Within rev-vdW-DF2 with HSE06 band edges, interstitial K in 2H-MoTe2 (space group P63/mmc) (with the pure elements as reservoirs) (remark: a lower state may be missing; not converged with the cell's size; not checked against measurements) is found to have an energy of defect formation with the Fermi level at the gap centre of 0.95 eV and a preferred defect charge q with the electron chemical potential at mid-gap of 1 e.